Calculated properties

Nb₂O₅(100) deposited on Mg₂Sn(111) by r²SCAN+rVV10 => work of separation (WoS) 0.93 J/m², shortest nearest-neighbour distance across the interface 2.00 Å, interface dipole (ID) 1.41 eV
Aem2 Ta3S2(010) on P6222 NbSi2(10-10) by r²SCAN+rVV10 => work of separation (WoS) 1.33 J/m², shortest nearest-neighbour distance across the interface 2.30 Å, contact potential difference 1.34 eV
NaCl(100) deposited on Ba₂In₂O₅(100) by r²SCAN+rVV10 => work of separation (WoS) 0.45 J/m², shortest nearest-neighbour distance across the interface 2.24 Å, interface dipole (ID) 0.77 eV
Ga-terminated Ti₂GaC(0001)–Cr(110) interface by r²SCAN+rVV10 => interfacial cleavage energy 3.50 J/m², work of adhesion (capped at twice the metal surface energy) 3.50 J/m², interface distance d_int 2.11 Å
Ta₂C(01−11)–Ce(111) interface by r²SCAN+rVV10 => interfacial cleavage energy 3.24 J/m², work of adhesion (capped at twice the metal surface energy) 2.87 J/m², θc 0 °, interface distance d_int 2.52 Å
TbZn(111) deposited on Ba₃V₂O₈(0001) by r²SCAN+rVV10 (remark: this method failed a lab check: work of separation) => work of separation (WoS) 1.21 J/m²
TmIn₃(110) deposited on K₂Pt(110) by r²SCAN+rVV10 (remark: this method failed a lab check: work of separation) => work of separation (WoS) 1.33 J/m²
NbSe₃(10-1) deposited on Al(100) by r²SCAN+rVV10 => work of separation (WoS) 0.45 J/m², shortest nearest-neighbour distance across the interface 2.52 Å, contact potential difference 0.44 eV
rhombohedral Al₂O₃(0001) deposited on Tl₂O(0001) by r²SCAN+rVV10 => work of separation (WoS) 0.62 J/m², shortest nearest-neighbour distance across the interface 2.75 Å, interface dipole (ID) -0.22 eV
Pm-3m Pd3Sn(111) on R-3m Ti5Al2C3(0001) by r²SCAN+rVV10 => work of separation (WoS) 4.19 J/m², shortest nearest-neighbour distance across the interface 2.46 Å, contact potential difference -0.01 eV
NbSi₂(11−21)–K(110) interface by r²SCAN+rVV10 => interfacial cleavage energy 0.98 J/m², work of adhesion (capped at twice the metal surface energy) 0.26 J/m², θc 0 °, interface distance d_int 2.58 Å
Cu₂ZnSiS₄(010) deposited on Rb₂S₃(110) by r²SCAN+rVV10 => work of separation (WoS) 0.43 J/m², shortest nearest-neighbour distance across the interface 2.26 Å, interface dipole (ID) 1.38 eV
bilayer Li3TeO3(OH) by r²SCAN+rVV10 => reversible work of separation per unit interface area 0.307 J/m², interlayer shear force constant per unit area 38.4 GPa/nm, vertical gap between the layers' outermost atomic centres 0.529 Å
P4/mmm MnIr(101) on P-6m2 WC(10-10) by r²SCAN+rVV10 => work of separation (WoS) 4.97 J/m², shortest nearest-neighbour distance across the interface 1.99 Å, contact potential difference -0.53 eV
In(101) deposited on SnF₄(001) by r²SCAN+rVV10 (remark: this method failed a lab check: work of separation) => work of separation (WoS) 0.51 J/m²
In(101) deposited on SrPd₂(111) by r²SCAN+rVV10 => work of separation (WoS) 1.73 J/m², shortest nearest-neighbour distance across the interface 2.78 Å, contact potential difference 1.06 eV
Fd-3m ScNi2(110) on P212121 KAs(001) by r²SCAN+rVV10 (remark: this method failed a lab check: work of separation) => work of separation (WoS) 2.10 J/m²
Im-3m Cs(100) on F-43m InP(110) by r²SCAN+rVV10 (remark: this method failed a lab check: work of separation) => work of separation (WoS) 0.87 J/m²
CoSi₂(111) deposited on MoSi₂(001) by r²SCAN+rVV10 => work of separation (WoS) 3.14 J/m², shortest nearest-neighbour distance across the interface 2.30 Å, contact potential difference 0.62 eV
P42/mnm MoO2(100) on R-3c PrAlO3(10-14) by r²SCAN+rVV10 (remark: this method failed a lab check: work of separation) => work of separation (WoS) 1.56 J/m²
P63/mmc Hf(0001) on F-43m GaP(110) by r²SCAN+rVV10 (remark: this method failed a lab check: work of separation) => work of separation (WoS) 2.86 J/m²
CsPbCl₃(110) deposited on La₂Hf₂O₇(110) by r²SCAN+rVV10 => work of separation (WoS) 0.52 J/m², shortest nearest-neighbour distance across the interface 2.28 Å, interface dipole (ID) 0.96 eV
LaN(100) deposited on LaSeF(10-10) by r²SCAN+rVV10 => work of separation (WoS) 0.49 J/m², shortest nearest-neighbour distance across the interface 2.40 Å, interface dipole (ID) -0.45 eV
R-3m Bi4Se3(0001) on Cmcm BaPdS2(110) by r²SCAN+rVV10 (remark: this method failed a lab check: work of separation) => work of separation (WoS) 0.35 J/m²